Calculated properties

## tetragonal CrRh4 (space group #87), under uniaxial strain of +1% in the [100] direction
PBEsol results
theoretical band gap: 0.00 eV

## trigonal RuCu2Ag (space group #156)
PBEsol+SOC results
density of states within about 0.2 eV of the Fermi level: 0.824 states/eV per atom

## orthorhombic Al5As3O3 (space group #25)
PBEsol results
shear modulus (Hill average): 31.06 GPa
Young's modulus (Hill average): 81.81 GPa
Poisson's ratio (Hill average): 0.317
longitudinal speed of sound in a polycrystal: 6.008 km/s
transverse speed of sound in a polycrystal: 3.110 km/s
elastic Debye temperature: 387.3 K

## monoclinic Pd2Te2I3Br (space group #6)
GAM results
remark: doubtful: it includes the strain energy of another functional's geometry
formation energy: -0.22 eV/atom